Simulation summary

formula & functional & remark & hop frequency per pathway on the terrace at 25 °C [s⁻¹] & hop frequency per pathway on the terrace at 100 °C [s⁻¹] & hop frequency per pathway on the terrace at 250 °C [s⁻¹] & hop frequency per pathway on the terrace at 400 °C [s⁻¹] \\
\hline
single Cu adatom at a close-packed Cu(100) step with Mg occupying half of the edge sites in alternation & transition-state theory on PBEsol with r2SCAN+rVV10's prefactor & the same calculation in r2SCAN+rVV10 missed its lab check on barriers; the adatom is metastable, as it's lower once it enters or rearranges the surface; the added element's arrangement is assumed & 52 & 7800 & 2.4e+06 & 5.7e+07 \\